Simulation summary

Zr-alloyed anatase TiO2 with 1 Zr on the Ti sublattice per 8 formula units, (101) film, 0% epitaxial strain, P-42m phase, ideal anatase axes
functional: DFT-PBEsol
remark: the same calculation in PBEsol on the r2SCAN+rVV10 structure missed its lab check
optical dielectric constant ε_opt (E ∥ a): 6.55
ε_∞ along b: 6.55
electronic (ion-clamped) permittivity along c: 5.94

a-SiO2 surface at a coverage of 4.1 OH/nm², gain peak (mostly the C-H stretch of CH3 bonded to N) in the infrared difference spectrum (after less before, reacting groups only, field normal to the surface, 20 cm-1 line width) of the step O-H* + SiMe2(NMe2)2 → O-SiMe(NMe2)2* + CH4, slab model with a cell area of 1.5 nm²
functional: r²SCAN+rVV10
remark: such values missed their lab check in r2SCAN+rVV10; one small patch, and a learned potential made the glass; the product may have lower forms
vibrational frequency in the harmonic approximation: 3042 1/cm

ZrO2 in the polar orthorhombic (Pca2₁) phase with anion-site N (3.12%) and compensating vacancies on 1.56% of the O sites, single-domain (111)-oriented film, 0% biaxial strain, Zr32O61N2 supercell, axis 1 along the long axis, axis 3 along the polarization referenced to fluorite
functional: DFT-r2SCAN
remark: not checked against measurements
substrate-clamped piezoelectric constant d33,f in the out-of-plane direction: -1.98 pm/V

reaction HI* → H* + I* on Al/Ni-terminated NiAl(110) precovered with 10.7 O per nm², periodic surface cell of 0.94 square nanometres
functional: harmonic transition-state theory on rev-vdW-DF2
remark: this method missed its lab check on clean surfaces' barriers; the surface itself rearranges; an adsorbed state may be short-lived; the saddle is mainly another motion than the bond's breaking
log₁₀ of the forward rate constant k_f (s⁻¹) at 200 °C: 11.2
log₁₀ of the forward rate constant k_f (s⁻¹) at 300 °C: 11.6
log₁₀ of the forward rate constant k_f (s⁻¹) at 400 °C: 11.8

OH/H-terminated Si(100)-(2×1) (one of each per dimer, all OH on the same side of the dimer row), C atom (in C11H24N3Zr; bonded to 3 H and N; C-N 1.45 Å; one of 2 alike) of reacted ZrCp(NMe2)3 (turned into C11H24N3Zr (with H from the slab, on O)), 0.85 nm⁻² coverage
functional: r²SCAN ΔSCF on r²SCAN+rVV10 geometries
remark: its lab check passed, but had no case like this; other products may be lower
C 1s core-level binding energy (CLBE, from the surface's pre-adsorption vacuum level, aligned to one measured peak): 289.33 eV

bare Ru(0001) slab, surface Ru atom (bonded to H and 9 Ru; level with the adsorbate-free surface's top heavy atom; one of 4 alike) beside reacted SiH4 (split into SiH (on Ru) and 3 × H (on Ru)), 0.99 nm⁻² coverage
functional: RPBE ΔSCF on r²SCAN+rVV10 geometries
remark: its lab check passed, but had no case like this; other products may be lower
Ru 3d5/2 core-level binding energy relative to E_F (calibrated against one experimental peak): 279.70 eV
Ru 3d5/2 binding energy shift relative to the substrate peak: -0.30 eV

pristine NiSi(010) in the Pnma setting with b as the smallest lattice parameter, surface Ni atom (bonded to 4 Si, and to Br of the adsorbate; 0.2 Å above the adsorbate-free surface's top heavy atom) beside reacted SiBr4 (split into Br3Si (on Ni and Si) and Br (on Si)), 0.89 nm⁻² coverage
functional: PBEsol ΔSCF on r²SCAN+rVV10 geometries
remark: its lab check passed, but had no case like this; the thin slab distorts; the surface is metastable, as it has a lower form; its calibration, in a metal, may not carry over; other products may be lower
Ni 2p3/2 core-level binding energy relative to E_F (calibrated against one experimental peak): 852.85 eV

Si-N bond scission by aqueous HF in Si(NH2)F2-N(SiH3)2 (a model cluster for Si3N4), 3 additional explicit waters, etchant concentration 1 mol/L, associative mechanism, alternative to the lowest-energy path located
functional: LC-ωPBE-D3(BJ)/SMD//B3LYP-D4
remark: this method missed its lab check; ωB97M-V's Si-N barriers are far below those from measured etch rates
Δ‡G at 25 °C (greatest increase from the reactants or any preceding local minimum): 39.4 kJ mol⁻¹

Al-doped polar orthorhombic HfO2 (Pca2₁) with Al on 6.25% of cation sites and charge-compensating vacancies on 1.56% of O sites, (111)-oriented film at +2% epitaxial strain, biaxial, one Hf30Al2O63 special quasirandom structure, uniform switching through the t-phase
functional: r²SCAN+rVV10
remark: the tetragonal structure is distorted
average anion displacement during polarization switching, measured against the cations: 0.389 Å
average dynamical charge per anion along the switching path: -1.92 e

amorphous Al2O3 capped with amorphous HfO2, model's 6 O atoms bonded to four Al in the amorphous Al2O3 in a stack
functional: PBEsol on HSE06 geometries
remark: atoms' shifts narrowly missed their lab check; one small model of the interface; the band offset between the layers probably has the wrong sign
mean initial-state O 1s core-level shift (CLS), referenced to the average BE inside the a-HfO2: 0.23 eV
lowest initial-state shift ΔE_B of the O 1s level relative to its mean in the interior of the amorphous HfO2: -0.15 eV
maximum initial-state O 1s core-level shift relative to the mean line inside the amorphous HfO2: 0.63 eV

Mg on Ga's site near the interface of amorphous HfO2 on amorphous InGa3Zn2O8, 2.9 Å into the amorphous InGa3Zn2O8 from interface 1
functional: DFT-HSE06
remark: one site in one model; this method missed its lab check
(+1/0) charge transition level above the VBM of amorphous InGa3Zn2O8: 1.44 eV
(0/-1) charge transition level above the VBM of amorphous InGa3Zn2O8: 1.51 eV

cubic Mo (Im-3m, no. 229), Mo-site Si at the energy barrier top for 1/2[1-11] shear on (110)
functional: DFT-r2SCAN
Bader charge of Si at the site nearest the fault plane: -0.58 e
nearest-neighbour distance of Si at the site closest to the fault plane: 2.652 Å
Bader charge on Si in the bulk-like region far from the fault: -0.56 e
nearest-neighbor distance of Si far from the fault: 2.733 Å
ΔV_rel at a site remote from the fault plane: -3.4 Å3

one N atom replacing one O atom in a-Ga2O3, at an O site with original Ga–O bond lengths of 1.86, 1.90 and 1.92 Å
functional: HSE06 (relaxed in HSE06)
remark: a learned potential made the glass; not checked against measurements, and a related check on crystals missed; one site in one model
(0/+1) defect level below the bottom of the conduction band: 1.33 eV
(-1/0) defect level below the bottom of the conduction band: 1.58 eV
(-1/+1) defect level above the top of the valence band: 1.84 eV
(0/+1) defect level above the top of the valence band: 1.96 eV
(-1/0) defect level above the top of the valence band: 1.71 eV

Pt in place of one Si atom 1.4 Å below the Si-terminated NiSi2(111) surface
functional: rev-vdW-DF2
remark: this method missed its lab check on pure metals
Pt_Si defect formation energy with chemical potentials from solid Pt and solid Si: -0.33 eV
solute segregation energy (zero at the corresponding site 4.6 Å deep, negative where this site is more stable): 0.31 eV

oxygen vacancy near the a-Al2O3/a-InGaZn4O7 interface, layer: amorphous InGaZn4O7, distance from interface 2: 1.4 Å, bonded atoms: 2 In + 2 Zn, Fermi level: VBM of a-InGaZn4O7, reference: O2 molecules
functional: HISS
remark: one site in one model; not converged with the cell's size; a lower structure may be missing; not checked against measurements
formation energy, charge state +2: -1.59 eV

the aqueous equilibrium [Ce(SO4)2(H2O)6]⁻ ⇌ [Ce(SO4)2(OH)(H2O)5]²⁻ + H⁺, ligand, in any protonation state: sulfate
functional: r²SCAN-D4/SMD//B3LYP-D4 with 12 explicit outer waters
remark: the same calculation in ωB97M-V/SMD missed its lab check; the method's mean absolute error on like measurements is 2.6 log units; Ce's f orbital was held fixed, which can move it by several kJ/mol
ionisation constant pKa at 25 °C: 11.3